With PBEsol, we obtain for Li2MnO2F (Cc, no. 9) ((001)-plane biaxial strain: -2%) a net magnetic moment μ of 0.67 μB/atom. With revPBE, we obtain for PbZn5S6 (P3m1, no. 156) a ΔHf of -0.65 eV per atom.